WOCl4···CH3OH reactant complex on the gas-phase addition pathway to W(CH3O)(OH)Cl4, singlet spin state | PBE0-D3(BJ)//ωB97X-D3(BJ) (remark: not checked against measurements) | enthalpy at 298 K relative to the separated reactants: -67.0 kJ/mol
Hf3Si2 (space group P4/mbm), r2SCAN structure | r²SCAN with spin–orbit coupling + Boltzmann transport with a constant mean free path (remark: the same calculation in r2SCAN missed its lab check) | apparent carrier density from the size of the mean Hall coefficient at 295 K: 5.22 ×10²² cm⁻³ | Hall mobility at 295 K per nm of mean free path: 0.789 cm²/(V s)
barium-doped TiO2 anatase with interstitial hydrogen (1 Ba in place of Ti and 2 H_int in 16 formula units), lowest-energy configuration found, zero stress, space group C2, axes of the ideal anatase cell with a ≤ b | LDA (remark: not checked against measurements; includes local shifts around the defects) | mean polar displacement of Ti along a: 0.022 Å | mean polar displacement of Ti along b: 0.022 Å | mean polar displacement of Ti along c: 0.000 Å | ionic polarization from formal charges: 2.4 μC/cm²
second transition state in the aqueous oxidation of the Si-Si bond of Si(OH)3-SiH3 (a cluster model of silicon) by H2O2, 3 further explicit waters, etchant at 1 mol/L, multistep oxidation; at this point: H transfer | B3LYP-D4/C-PCM | Si-Si distance (bond to the leaving group): 2.370 Å | magnitude of the imaginary frequency: 508 cm-1
an isolated pair of neutral Na and Zn atoms, lowest electronic state found, positive if the Zn end is positive | scalar-relativistic r²SCAN | dipole moment (1 Å apart): -3.56 D | dipole moment (1.1 Å apart): -3.67 D | dipole moment (1.2 Å apart): -3.74 D | dipole moment (1.3 Å apart): -3.80 D | dipole moment (1.4 Å apart): -3.85 D | dipole moment (1.5 Å apart): -3.90 D
a-InZnO (In:Zn = 1:3), O atom (bonded to 4 Zn; 2.96 Å from the defect) at interstitial H (charge -1; as H on metal; nearest metals Zn at 1.7 Å, Zn at 1.8 Å, Zn at 2.5 Å, Zn at 2.6 Å and Zn at 3.0 Å) | r²SCAN (remark: not checked against measurements; a learned potential made the glass; usually not the lowest form at this charge; includes a lasting rearrangement of the glass; without the cell's charged background, about 0.2 eV higher per unit of positive charge; with the core hole its sign may differ) | initial-state O 1s binding-energy shift (relative to its element's mean in the defect-free film): -0.12 eV | initial-state O 1s binding-energy shift (relative to the same atom without the defect): 0.07 eV
gas-phase reaction HfCpCl3 + Si(OH)(OSiH3)3 → HfCp(OH)Cl2 + SiCl(OSiH3)3, second reactant: a molecular model of a lone silanol; surface modeled: silica | PW6B95-D3(BJ)//ωB97X-D3(BJ) (remark: not checked against measurements) | reaction enthalpy at 298 K: 41.5 kJ/mol
AlN(10-10) surface with every top-layer Al capped by one NH2 and every top-layer N capped by one H, reaction N-H* + AlCl3 → N-AlCl2* + HCl (first ligand exchange), surface cell area 0.93 nm² | r²SCAN+rVV10 (remark: this method missed its lab check on barriers) | activation barrier (from the adsorbed state): 0.71 eV | transition-state energy (relative to the separated reactants): -1.76 eV | reverse barrier (from the adsorbed products): 0.48 eV | overall barrier (largest rise from any state to a later one, desorption included): 1.47 eV
amorphous Si3N4 with 4.3 NH2 and 4.3 NH per nm², reaction N-H* + RuCpEt(CO)2 → N-RuEt(CO)2* + CpH (RuCpEt(CO)2 = dicarbonyl(cyclopentadienyl)(ethyl)ruthenium), 1.16 nm² cell | ωB97M-V//r²SCAN+rVV10 (remark: r2SCAN+rVV10 missed its lab check on barriers; a higher saddle may lie on the way; its edge-sharing tetrahedra may be unusually reactive; one patch of a glass that a learned potential made; the slab has a lower form) | activation barrier (from the adsorbed state): 2.14 eV | transition-state energy (relative to the separated reactants): 1.27 eV
α-quartz silicon(IV) oxide (space group P3221, trigonal), Cd_Si, N↑ − N↓ equivalent to 4 μB at q = +2 and 3 μB at q = +1, higher-lying local minimum at q = +1 | HSE06 (remark: the same atoms are lower as another defect; the spin is unsure; the carrier changes its orbital on the way; from an extrapolated curve; such barriers missed their lab check, and real ones can be far lower) | Marcus capture barrier (hole capture at charge +1): 0.20 eV
*Ir(CH2CHCH2)3 → *Ir(CH2CHCH2)2(CH2CCH2) + *H over Ir(111) | rev-vdW-DF2 | C-H distance in the transition state (breaking bond): 1.83 Å | magnitude of the transition state's imaginary frequency (rigid slab): 91 cm-1 | net Bader charge on the adsorbate in the transition state: 0.16 e | zero-point correction to the forward barrier: -0.12 eV
amorphous In-Ga oxide (In:Ga = 1:2), O atom (bonded to 3 Ga; 3.86 Å from the defect) (the lower in coupling of 2 such) at interstitial H (charge -1; as H on metal; nearest metals Ga at 1.5 Å, In at 3.0 Å, In at 3.0 Å, Ga at 3.1 Å and Ga at 3.2 Å) | LAK on r²SCAN geometries (remark: such values missed their lab check; a learned potential made the glass; usually not the lowest form at this charge) | quadrupole coupling C_Q of ¹⁷O: 3.39 MHz
hydroxylated monoclinic ZrO2(-111) surface (4.5 bridging OH/nm²), Cl atom (bonded to Zr of the surface) of reacted Cl2 (split into Cl (on Zr) and ClHO (with OH from the slab, on Zr)), θ = 0.75 nm⁻² | r²SCAN+rVV10 (remark: other products may be lower) | bond length Cl-Zr (to the surface): 2.58 Å | height above the adsorbate-free surface's top heavy atom: 0.7 Å
*BHCl → *BCl + *H over Cu(111) | optB88-vdW//rev-vdW-DF2 (remark: the same calculation in rev-vdW-DF2 missed its lab check) | activation barrier from the adsorbed reactant: 0.40 eV
wurtzite cadmium monosulfide (space group P63mc, hexagonal), Sb_Cd | DD-RSH-CAM (remark: a charge may not be stable) | transition level above valence band (+3/+2): 0.71 eV | transition level below conduction band (+3/+2): 2.10 eV | transition level above valence band (+2/+1): 0.88 eV | transition level below conduction band (+2/+1): 1.93 eV
CH3N(C)CH2* dissociation to CH2N(C)CH2* + H* on Ni-terminated δ-Ni2Si(100) (cell axes ordered b < a < c) | harmonic transition-state theory on rev-vdW-DF2 (remark: this method missed its lab check on barriers) | log10 of the forward rate constant in s⁻¹ (200 °C): 4.4 | log10 of the forward rate constant in s⁻¹ (300 °C): 5.8 | log10 of the forward rate constant in s⁻¹ (400 °C): 6.8 | log10 of the backward rate constant in s⁻¹ (300 °C, per site at unit coverages): 8.6